Within HSE03, a 2D form of hafnium(IV) sulfide (HfS2) is found to have an ionization potential of 6.9 eV. Mg2H4MoWO10 [P1] was studied in DFT (PBE) (remark: doubtful), where its hole mass (harmonic mean over directions) equals 7.288 m_e. Within DFT (PBEsol), the Na3As-type trirubidium antimonide(0001) surface (11.1 Å thick film) is found to have an electron affinity of 1.8 eV. Measurements on Rb3Sb (cubic) find an electron affinity of 1.2 eV (p-type). Within SevenNet-0 (machine-learned potential), the tetragonal Zr2N(100) surface [P42/mnm] (10.7 Å thick film) is found to have a surface energy of 1.7 J/m2.